- splitting of SiH₃SiH₂* into SiH₃* and SiH₂* on the NbSi₂(101̄2) surface with silicon as the outermost layer: optB88-vdW//rev-vdW-DF2 (remark: not checked against measurements) ΔE_rxn (species adsorbed separately) -0.48 eV
- the reaction Co(CH3C(O)CHC(CH2)O)* → Co* + CH3C(O)CHC(CH2)O* on Si-terminated CoSi2(111): r2SCAN+rVV10//rev-vdW-DF2 (remark: this method puts whole depositions too far uphill) ΔE_rxn (species adsorbed separately) -0.24 eV
- the reaction SiH3Br* → SiH3* + Br* on Si-terminated tetragonal MoSi2(112): rev-vdW-DF2 (remark: not checked against measurements) ΔE_rxn (species adsorbed separately) -1.21 eV
- a-HfO₂ with a surface OH coverage of 6.7 per nm², reaction O-H* + HfCl4 → O-HfCl3* + HCl at a full inhibitor layer of benzenethiol (bound by PhSH + OH* → C6H5S* + H2O; 4.2 per nm²), 1.19 nm² supercell: rev-vdW-DF2//r2SCAN+rVV10 (remark: not checked against measurements; one patch of a glass that a learned potential made; other bonds change too) reaction energy to the fully separated products, referenced to the separated reactants 0.69 eV